DFT results

RaBa3Ce4As8 [R-3m, rhombohedral]
functional: r2SCAN+rVV10
cell volume per atom: 31.1 Å^3/atom